Formula & Case & Method & Remark & Result \\
\hline
SiO$_{2}$/Si(111) & Si atom (bonded to 4 O at 1.59 to 1.65 Å; 4.0 Å from the defect's centre; 2.2 Å into the amorphous SiO2 from the interface) at an O dangling bond (backed by one Si) (charge +1; 4.2 Å into the amorphous SiO2 from the interface) in a stack & HSE06 ΔSCF & atoms' shifts narrowly missed their lab check; one small model of the interface; atoms move off their sites; the defect has rebonded away from its first site; the frozen core made Si's shifts 12% too large in test molecules; includes this model's interface dipole; not converged with the cell's size & BE(Si 2p) − mean BE(Si 2p inside defect-free Si) 4.00 eV \\
Si$_{3}$N$_{4}$ with an overlayer of SiO$_{2}$ & Si atom (bonded to 4 N at 1.70 to 1.75 Å; 2.8 Å from the defect's centre; 6.2 Å into the amorphous Si3N4 from the other interface) at interstitial Si (charge +2; 6.8 Å into the amorphous Si3N4 from the interface) in a stack & HSE06 ΔSCF & atoms' shifts narrowly missed their lab check; one small model of the interface; includes a wider rearrangement of the stack; a bond of the stack has broken; the frozen core made Si's shifts 12% too large in test molecules; not converged with the cell's size & defect-induced shift in the Si 2p binding energy of the same atom 0.29 eV \\
nitrided SiO2 on the polar faces of 4H-SiC & Si atom (bonded to 3 O at 1.61 to 1.63 Å and 1 Si at 2.36 Å; 1.2 Å from the defect's centre; 4.2 Å into the amorphous SiO2 from the interface at the C face (000-1) of 4H-SiC) at an O vacancy (charge 0; 3.4 Å into the amorphous SiO2 from the interface at the C face (000-1) of 4H-SiC) in a stack & r²SCAN ΔSCF on HSE06 geometries & atoms' shifts narrowly missed their lab check; one small model of the interface; the frozen core made Si's shifts 12% too large in test molecules; includes this model's interface dipole & Si 2p XPS chemical shift from the mean binding energy in the defect-free 4H-SiC interior 1.77 eV \\
Si3N4 on Si(001) & Si atom (bonded to 3 Si at 2.36 to 2.50 Å; 2.1 Å from the defect's centre; 8.2 Å into the Si from the other interface) at a Si vacancy (charge 0; 9.3 Å into the Si from the interface) in a stack & r²SCAN ΔSCF on HSE06 geometries & atoms' shifts narrowly missed their lab check; one small model of the interface; the frozen core made Si's shifts 12% too large in test molecules & defect-induced shift in the Si 2p binding energy of the same atom -0.08 eV \\